First-principles data

PBEsol at r2SCAN's lattice gives substitutional lithium on the indium site in cubic In₂O₃ (charge -2, C2 symmetry, atom: the defect's Li, with 6 O as neighbours) a highest local vibrational mode (LVM) frequency with only this atom allowed to move of 305 cm^-1.
PBE0-D3(BJ)/SMD//B3LYP-D4 with 12 explicit outer waters gives the reaction [Ge(C₃H₃O₄)(OH)₃(H₂O)](aq) ⇌ [Ge(C₃H₂O₄)(OH)₃(H₂O)]⁻(aq) + H⁺(aq) (ligand, in any protonation state: malonate) (remark: the same calculation in ωB97M-V/SMD missed its lab check; the method's mean absolute error on like measurements is 2.2 log units) an acid dissociation exponent at 25 °C of 1.9.
r2SCAN-D4//ωB97X-D3(BJ) predicts that the gas-phase dissociation SnMe2 → SnMe + CH3 (remark: not checked against measurements) has a bond dissociation energy at 0 K of 2.16 eV.
r2SCAN+rVV10 gives Hf(NEt2)4 adsorbed on TiN(111), with a full layer of O in the places of the next N (0.68 intact molecules per nm²) (remark: not checked against measurements; an idealized termination; a bond of the surface opens) an E_ad (negative values indicate attraction to the surface) of -2.07 eV.
a collision-limit estimate on ωB97M(2)//PBE0-D3(BJ) gives the gas-phase reaction BCl2(OiPr) → BCl2 + OiPr (remark: not checked against measurements) a log₁₀ of the upper-bound high-pressure-limit rate coefficient in s⁻¹ at 200 °C of -44.6, a log₁₀ of the upper-bound high-pressure-limit rate coefficient in s⁻¹ at 300 °C of -33.4 and a log₁₀ of the upper-bound high-pressure-limit rate coefficient in s⁻¹ at 400 °C of -25.5.
CCSD(T)//ωB97X-D3(BJ) predicts that the gas-phase dissociation InMe2Br → InMeBr + CH3 (remark: not checked against measurements) has a bond dissociation energy at 0 K of 2.65 eV.
r2SCAN+rVV10 gives HCl/m-HfO₂(1̄11) at a coverage of 10.7 HCl per nm², starting from the clean surface (in-plane supercell area: 1.31 nm2) (remark: a rebuilt layer, which a real surface needn't reach) a number of back bonds broken in the simulation cell of 11.
transition-state theory on optB88-vdW//r2SCAN+rVV10 gives butanethiol adsorbed on a-Si₃N₄ with 4.3 NH₂/nm² and 4.3 NH/nm² (10 Pa gas pressure, 1.16 nm² cell) (remark: not checked against measurements; one patch of a glass that a learned potential made; the slab has a lower form) a log10 θ_mol,eq (fractional, non-reactive) at 250 °C of -5.6.
HSE06 on r2SCAN+rVV10 geometries gives Er-doped, O-deficient tetragonal Hf₀.₅Zr₀.₅O₂ (P42/nmc) with Er on 18.8% of cation sites and compensating vacancies on 4.69% of O sites (fully relaxed, single Hf₁₃Zr₁₃Er₆O₆₁ SQS) (remark: not checked against measurements; the tetragonal cell is distorted, and is tetragonal only on average; nearer to cubic than to tetragonal; 4f levels left out) a theoretical bandgap energy (counting any defect levels) of 5.54 eV.
r2SCAN ΔSCF gives a Ga atom (neighbours O at 1.80, 1.85, 1.86 and 1.87 Å; nearest metal Zn at 2.72 Å) in non-crystalline Ga-Zn oxide of metal composition Ga:Zn = 1:2 (sample 2, generated by quenching, no defect introduced) (remark: not checked against measurements; a learned potential made the glass) a Ga 2p BE shift vs. mean Ga BE of the defect-free film of -0.61 eV.
r2SCAN gives a substrate-free layer, 0.24 nm thick, parallel to the (111) plane of Ag (space group Fm3̄m) (number of atomic layers N = 1) a density of states at the Fermi level of 0.248 states/(eV atom).
transition-state theory on RPBE//r2SCAN+rVV10 predicts that the reaction F* + BF2* → BF3 (ligand's removal by a reducing agent's fragment; following BF3 → BF2* + F*; the grafted B is bonded to one Ru of the surface) on unpassivated Ru(0001) surface (1.01 nm² simulation cell) (remark: not checked against measurements) has a log10 of k in 1/s for the activated step at a temperature of 100 °C of 9.9, a log10 of k in 1/s for the activated step at a temperature of 200 °C of 10.4, a log10 of k in 1/s for the activated step at a temperature of 300 °C of 10.7 and a log10 of k in 1/s for the activated step at a temperature of 400 °C of 10.9.